Simulation summary

crystal & symmetry & case & functional & remark & result \\
\hline
Si(110)–SiO2 interface & - & Si atom (bonded to 4 O at 1.60 to 1.63 Å; 5.1 Å into the amorphous SiO2 from the interface) in a stack & HSE06 ΔSCF & atoms' shifts narrowly missed their lab check; one small model of the interface; the frozen core made Si's shifts 12% too large in test molecules; includes this model's interface dipole & Si 2p CLS vs. mean BE inside the Si 4.06 eV \\
SiO2 on Si0.75Ge0.25(001) pseudomorphic to Si & - & Si atom (bonded to 3 Si at 2.27 to 2.38 Å and 1 Ge at 2.62 Å; 1.1 Å from the defect's centre; 2.5 Å into the Si0.75Ge0.25 from the interface) at a regular Si-Si bond (charge 0; 1.4 Å into the Si0.75Ge0.25 from the interface) in a stack & HSE06 ΔSCF & atoms' shifts narrowly missed their lab check; one small model of the interface; the alloy is an ordered stand-in; atoms move off their sites; the frozen core made Si's shifts 12% too large in test molecules & Si 2p core-level shift (CLS) from the mean binding energy inside the Si0.75Ge0.25 in the absence of the defect -0.15 eV \\
4H-carborundum & P63mc & nitrogen–carbon complex (N_C–C_Si), 4H polytype, charge +1, on the Si site with 4 C at 1.88 to 1.89 Å and the C site with 4 Si at 1.88 to 1.90 Å, atom: Si with 1 N at 1.78 Å and 3 C at 1.87 to 1.89 Å, 1.8 Å from the defect & r2SCAN ΔSCF & such values missed their lab check; the frozen core may make Si's shifts 10 to 20% too large & Si 2p XPS chemical shift vs. the equivalent site in the defect-free crystal 0.64 eV; Si 2p core-level shift with respect to the site-averaged pristine bulk value 0.62 eV; initial-state component of the silicon 2p XPS chemical shift, referenced to the same crystallographic site in the defect-free host 0.55 eV; final-state contribution to the Si 2p core-level shift relative to the same site in the perfect crystal 0.09 eV \\
HfO2/SiO2 on Si(110) & - & Si atom (bonded to 4 O at 1.59 to 1.63 Å; 2.4 Å into the amorphous SiO2 from the Si/SiO2 interface at the channel's upper face) in a stack & PBEsol ΔSCF on HSE06 geometries & atoms' shifts narrowly missed their lab check; one small model of the interface; the frozen core made Si's shifts 12% too large in test molecules; includes this model's interface dipole & Si 2p CLS vs. mean BE inside the Si 3.34 eV; initial-state Si 2p core-level shift with respect to the average line position in the Si interior 1.44 eV; final-state part of the Si 2p CLS (vs. Si interior mean) 1.90 eV \\
bilayer model 2 of a-SiO2 on top of a-InGaZnO4 & - & Si atom (bonded to 3 O at 1.62 to 1.64 Å and 1 In at 2.65 Å; 1.3 Å from the defect's centre; 1.2 Å into the amorphous SiO2 from the interface) at an O vacancy (charge 0; 0.4 Å into the amorphous SiO2 from the interface) in a stack & PBEsol ΔSCF on HSE06 geometries & atoms' shifts narrowly missed their lab check; one small model of the interface; includes a wider rearrangement of the stack; the frozen core made Si's shifts 12% too large in test molecules & E_B(Si 2p, with defect) − E_B(Si 2p, same atom without defect) -1.07 eV; initial-state Si 2p binding energy shift relative to the same atom in the defect-free structure -0.33 eV; final-state contribution to the Si 2p core-level shift relative to the same atom without the defect -0.74 eV \\
model of the nitrided SiO2–4H-SiC(11-20) interface & - & Si atom (bonded to 4 O at 1.62 to 1.63 Å; 5.8 Å into the amorphous SiO2 from the interface) in a stack & PBEsol ΔSCF on HSE06 geometries & atoms' shifts narrowly missed their lab check; one small model of the interface; the frozen core made Si's shifts 12% too large in test molecules; includes this model's interface dipole & E_B − ⟨E_B⟩ for Si 2p (average taken inside the 4H-SiC) 2.84 eV; initial-state Si 2p binding-energy shift, referenced to the average in the 4H-SiC interior 1.23 eV; final-state (relaxation) component of the Si 2p chemical shift referenced to the mean peak position inside the 4H-SiC 1.61 eV \\
HfO2 (monoclinic, (001) orientation) on SiO2 (amorphous) & - & Si atom (bonded to 3 O at 1.68 to 1.73 Å and 1 Hf at 3.00 Å; 1.4 Å from the defect's centre; 0.6 Å into the amorphous SiO2 from the interface) at an O vacancy (charge 0; 0.2 Å into the monoclinic HfO2 from the interface) in a stack & HSE06 ΔSCF & atoms' shifts narrowly missed their lab check; one small model of the interface; the frozen core made Si's shifts 12% too large in test molecules & E_B(Si 2p, with defect) − E_B(Si 2p, same atom without defect) -1.40 eV \\
diamond cubic Si & Fd-3m & Pd on Si's site, charge 0, atom: Si with 3 Si at 2.30 to 2.39 Å and 1 Pd at 2.34 Å, 2.3 Å from the defect & HSE06 ΔSCF on r2SCAN geometries & such values missed their lab check; the ground state's spin is unsure; one k-point can split like atoms by about 0.3 eV; the frozen core may make Si's shifts 10 to 20% too large & ΔBE(Si 2p) vs. defect-free bulk -0.66 eV \\